Computed values

Q: What does DFT-HSE06 give for a (11-20) film of ZnAlPS (ca. 13 Å thick, in the ordered crystal's own setting, outermost P sites occupied by Sb)?
A: The computed smallest direct gap is 2.416 eV.